[GGA-PBEsol] InGaSbN (space group P4/nmm): density of states within about 0.2 eV of the Fermi level = 0.246 states/eV per atom
[r2SCAN+SOC] Ta-Nb-Ru compound TaNbRu₃ (space group Cmcm): density of states within about 0.2 eV of the Fermi level = 0.607 states/eV per atom
[HSE] WMo5 (space group P-3m1): density of states within about 0.2 eV of the Fermi level = 0.343 states/eV per atom
[r²SCAN] Ta-Mo compound TaMo₆ (space group R3̄m): density of states within about 0.2 eV of the Fermi level = 0.476 states/eV per atom